Calculations on Ru(cyclo[CCHCHCHCH]) adsorbed on Ru(0001) precovered with 3.9 CN per nm² (A = 1.02 nm²) with optB88-vdW//rev-vdW-DF2 (remark: the same calculation in rev-vdW-DF2 missed its lab check on clean surfaces; it binds differently on the clean surface) yield a shift in adsorption energy vs. the clean surface (positive if weaker) of -0.25 eV.
With RPBE//rev-vdW-DF2, we obtain for CHOH adsorbed on the Mo(110) surface precovered with 7.1 × 10^14 F atoms/cm² (A = 1.12 nm²) (remark: the same calculation in rev-vdW-DF2 missed its lab check on clean surfaces; the layer rearranges into a higher form than its reference, and a lower one may exist; an adsorbed state may be short-lived) a shift in adsorption energy vs. the clean surface (positive if weaker) of 0.71 eV.